DFT results

crystal  system  method  remark  ⁷¹Ga C_Q [MHz]
amorphous indium gallium oxide with an atomic In:Ga ratio of 1:5  Ga atom (bonded to 5 O; 3.88 Å from the defect) (the higher in coupling of 2 such) at an O vacancy (charge 0; the missing O was bonded to 3 Ga; nearest metals Ga at 1.4 Å, Ga at 1.6 Å, Ga at 2.8 Å, Ga at 3.2 Å and Ga at 3.4 Å)  HSE06 on r2SCAN geometries  such values missed their lab check; a learned potential made the glass  15.7